Simulation summary

We ran r2SCAN on orthorhombic Ba2H3F (Pmc2_1) and found that its effective electron mass in the a direction is 0.86 m0, its electron effective mass along the c axis is 0.92 m0 and its me* along b is 1.4 m0.